Calculated properties

β-Ga₂O₃ in C2/m, manganese substituting for gallium (MnGa), charge 0, spin 2, on the Ga site with 6 O at a mean 2.00 Å, about C1 symmetry, nucleus: Ga with 6 O at 1.94 to 2.07 Å, 3.06 Å from the atom with the most spin, mean of 2 alike / HSE06 / ⁶⁹Ga nuclear quadrupole coupling eQV_zz/h: 10.8 MHz / η_EFG: 0.14 / Voronoi spin population of the atom: 0.003 electrons / s contribution to the site's PAW-sphere spin magnetisation: 0.002 electrons / p-projected spin magnetization within the atom's PAW sphere: 0.002 electrons
polar orthorhombic (Pca21) HfO₂ with Sc on 12.5% of the cation sites and Ta on 12.5% of the cation sites, stress-free, one quasi-random Hf24Sc4Ta4O64 cell / HSE06 (remark: not checked against measurements) / mean electronic dielectric constant: 4.51
added nitrogen atom in amorphous Ta₂N, mean over cells, at the most stable site / r2SCAN (remark: a learned potential made the glass) / distance from N to the nearest host atom: 2.11 Å / coordination number of N: 5.7
hydroxylated wurtzite ZnO(0001) bearing 5.6 μ-OH per nm², after F replaced 3.7 OH per nm², 1.08 nm² cell / HSE06//r2SCAN+rVV10 (remark: the polar slab has an unscreened field) / highest occupied energy level in the top half of the slab with respect to vacuum: -6.76 eV / lowest unoccupied eigenvalue of the upper half of the slab, aligned to the vacuum level: -3.83 eV
zinc-blende InP in F-43m, lithium substituting for indium (LiIn), net spin 0 μB at charge 0 and 1 μB at charge -1 / DD-r2SCAN (remark: one vibration describes it poorly; one charge would lose its carrier to a band; such values missed their lab check) / energy of the effective phonon mode at charge 0, 1D configuration coordinate for the 0/-1 transition: 32 meV / energy of the effective phonon mode at charge -1, 1D configuration coordinate for the 0/-1 transition: 23 meV
insertion WF₆(g) + SiH₂(g) → W(SiH₂F)F₅(g) / ωB97X-D3(BJ) / R_W–F (reacting bond in reactant 1): 1.84 Å / Mayer bond order of the first reactant's reacting tungsten–fluorine bond: 1.09 / Hirshfeld charge of W in the first reactant: 0.99 e
gaseous GaMe2(nBu), name: butyldimethylgallium / ωB97X-D3(BJ) / Ga Hirshfeld charge: 0.47 e / q_Hirshfeld per Me ligand: -0.18 e / Hirshfeld charge on the butyl ligand: -0.11 e
amorphous SiO2 with 4.1 Si-CH3 per nm², O atom (in CO2; bonded to C, and to Si of the surface) of reacted CO2 (turned into C2H3O2 (with CH3 from the slab, on Si)), coverage 0.69 per nm² / r2SCAN+rVV10 (remark: one small patch, and a learned potential made the glass; other products may be lower) / O–C bond length: 1.37 Å / O–Si bond length to the surface: 1.65 Å / vertical distance above the highest heavy atom of the adsorbate-free surface: -1.5 Å
gas-phase reaction SiH4 → SiH2 + H2 / ωB97M(2)//PBE0-D3(BJ) (remark: the same calculation in ωB97M-V missed its lab check on main-group barriers) / ΔH‡(298 K), single step: 243.6 kJ mol⁻¹
B-substituted polar orthorhombic HfO₂ with B on 6.25% of cation sites and 1.56% of the O sites vacant to compensate it, stress-free, one quasi-random Hf30B2O63 cell, uniform polarization reversal with the polar and spacer layers swapping roles / HSE06 on r2SCAN+rVV10 geometries (remark: not checked against measurements; the band's highest image may be no saddle; may be too low, as this method's own top may lie elsewhere; another path to the same state is lower) / switching barrier Eb: 48.5 meV per formula unit
the reaction RuCp2* + O* → Ru(cyclo[CCHCHCHCH])(Cp)* + OH* on Ru(10-11) / RPBE//rev-vdW-DF2 (remark: this method puts whole depositions too far uphill) / ΔrE for separately adsorbed species: -1.64 eV
SiF₃I* → SiF₂I* + F* on the Si-terminated tetragonal MoSi₂(112) surface / RPBE//rev-vdW-DF2 (remark: only an estimate, as no saddle converged; the reactant is unbound in this method, so this means little) / activation barrier relative to the adsorbed reactant: 0.96 eV
orthorhombic ZrSi₂ in Cmcm, (001) face, axes: 3.7 × 14.8 × 3.7 Å / optB88-vdW//rev-vdW-DF2 (remark: not checked against measurements) / surface energy per unit area: 1.6 J/m²
gaseous BMe(PH3)⁻, anion of: methyl(phosphine)boron / ωB97M-V//ωB97X-D3(BJ) / ground-state spin multiplicity (2S + 1): 2
gas-phase dissociative electron attachment e⁻ + Ga(acac)2 → Ga(acac)⁻ + acac, acac: acetylacetonato / PBE0-D3(BJ)//ωB97X-D3(BJ) (remark: not checked against measurements) / 0 K thermochemical threshold energy: 1.69 eV
the gas-phase abstraction ScBr3 + SiH3 → ScBr2 + SiH3Br / CCSD(T)//ωB97X-D3(BJ) (remark: the same calculation in ωB97M-V missed its lab check on activation energies; the saddle lies below the separated products; its basis overbinds saddles with such heavy atoms, so the barrier is probably too low) / Δ‡H at 298 K (doublet PES, referenced to separated reactants): -20.4 kJ mol⁻¹
initially bare Si0.5Ge0.5(100), with buckled dimers (p(2×2)), after adsorbing 4.9 HCl per nm², 1.23 nm² cell / r2SCAN+rVV10 (remark: a rebuilt layer, which a real surface needn't reach; from a provisional projection; one random arrangement of the alloy) / mean ICOHP of the intact back bonds to Ge, Si before the modification (surface Ge bonded to 1 H of the added atoms): -4.68 eV / mean ICOHP of the intact back bonds to Ge, Si after the modification (surface Ge bonded to 1 H of the added atoms): -5.24 eV
2H-AlN, carbon interstitial (Cᵢ), charge -2 / PBEsol (remark: from a small supercell, whose images affect the defect strongly) / d(C–Al) for the 4th nearest Al atom: 2.02 Å / C–Al stretching force constant for the 4th nearest Al atom: 5.7 eV/Å²
sinoite (Si₂N₂O), zinc substituting for silicon (ZnSi), in its lowest form at each charge / r2SCAN (remark: not checked against measurements) / min eig(Pij), elastic dipole tensor, q = -2, EF − E_VBM = 0 (positive for expansion): 9.3 eV / middle eigenvalue of the elastic dipole tensor, charge state -2, EF at the valence band maximum (positive for lattice expansion): 13.8 eV / highest elastic dipole principal value for the defect with charge -2, Fermi level at the top of the valence band (expansion positive): 17.2 eV
amorphous MoO₃ with 4.1 OH/nm² (model of the native oxide on Mo), reaction Mo(cht)(CO)3 → Mo(cht)(CO)2* + CO (Mo(cht)(CO)3 = tricarbonyl(cycloheptatriene)molybdenum), 1.46 nm² cell / r2SCAN+rVV10 (remark: this method missed its lab check on barriers; an electron probably moves on adsorption; from a constrained structure, not a true saddle; one patch of a glass that a learned potential made) / surface reaction barrier starting from the adsorbed state: 0.44 eV
gas-phase dissociation ZrF(NMe2)⁻ → ZrF⁻ + NMe2 / ωB97M-V//ωB97X-D3(BJ) (remark: not checked against measurements) / E_diss at 0 K: 3.66 eV
NH₃ adsorbed on the hydroxylated monoclinic ZrO₂ (-111) surface (4.5 bridging OH/nm²), coverage 0.75 per nm², intact / RPA@PBEsol//r2SCAN+rVV10 (remark: not checked against measurements; a bond of the surface opens) / ΔE_ads (negative means binding): -1.17 eV
Σ3 [1-10] asymmetric tilt grain boundary with boundary planes (55-4) and (-1-18) in bcc Ta / r2SCAN / largest interstitial site radius, taken to the nearest atomic centre rather than the atom's surface: 1.99 Å
a-InGaZnO₄ obtained at a quenching rate of 270 K ps⁻¹, O atom (bonded to 1 In, 1 Ga and 2 Zn; 2.71 Å from the defect) at an O vacancy (charge 0; the missing O was bonded to 1 In, 1 Ga and 2 Zn; nearest metals Ga at 1.7 Å, In at 1.8 Å, Zn at 2.5 Å, Zn at 2.6 Å and Ga at 3.4 Å) / HSE06 on r2SCAN geometries (remark: such values missed their lab check; a learned potential made the glass; the sign means little, as η is near 1) / ¹⁷O NMR quadrupolar coupling parameter C_Q: 2.39 MHz